First-principles data

CuIn2SnO6 (space group P-6m2), +0.5% biaxial strain in the (0001) plane; r²SCAN; electronic DOS in a window of about ±0.2 eV centered on the Fermi energy 0.089 states/eV per atom; spin polarization around the Fermi energy -53.71 %; largest on-site spin moment 0.710 μ_B; ΔE vs. the undeformed cell 0.385 meV per atom; average in-plane stress (σxx + σyy)/2 (tensile > 0) 1.227 GPa
chromium tantalum nitride CrTaN2 (space group P4/mmm); r²SCAN; electronic DOS in a window of about ±0.2 eV centered on the Fermi energy 0.415 states/eV per atom; Fermi velocity averaged over the Fermi surface 6.470 10⁵ m/s; spin polarization around the Fermi energy 21.71 %; largest on-site spin moment 3.036 μ_B
Ni2Ge (dinickel germanide) (space group P6_3/mmc), at 10 GPa; PBEsol+SOC (remark: doubtful: the average over energy may be far from the value at the Fermi level itself, and can even change the other way); electronic DOS in a window of about ±0.2 eV centered on the Fermi energy 0.594 states/eV per atom
Ni3Al5 (space group P4/mmm), +1% biaxial strain in the (001) plane; PBEsol (remark: doubtful: the k-mesh, or the interpolation on it, may be too coarse); electronic DOS in a window of about ±0.2 eV centered on the Fermi energy 0.287 states/eV per atom
D022 hafnium trialuminide; WC; electronic DOS in a window of about ±0.2 eV centered on the Fermi energy 0.323 states/eV per atom; Fermi velocity averaged over the Fermi surface 6.561 10⁵ m/s
MoTi3Si3Ge (space group Pm), +3% biaxial strain in the (001) plane, other dimensions held; PBEsol; electronic DOS in a window of about ±0.2 eV centered on the Fermi energy 0.719 states/eV per atom
titanium molybdenum nitride Ti2MoN3 (space group Immm); PBE; electronic DOS in a window of about ±0.2 eV centered on the Fermi energy 0.469 states/eV per atom
GeSc2Se2Te2 (space group R3m); rVV10; electronic DOS in a window of about ±0.2 eV centered on the Fermi energy 0.229 states/eV per atom
intermetallic Y2Pd2Pb (space group P4/mbm), +1% uniaxial strain along [001]; r²SCAN (remark: doubtful); electronic DOS in a window of about ±0.2 eV centered on the Fermi energy 0.497 states/eV per atom
Y2AsTe2S (space group P-3m1); LDA; electronic DOS in a window of about ±0.2 eV centered on the Fermi energy 0.868 states/eV per atom
Mo3NbC2N2 (space group Pm), -1.6% biaxial strain in the (010) plane; LAK; electronic DOS in a window of about ±0.2 eV centered on the Fermi energy 0.278 states/eV per atom
SrGeTeSe6 (space group P312); r²SCAN (remark: doubtful); electronic DOS in a window of about ±0.2 eV centered on the Fermi energy 0.231 states/eV per atom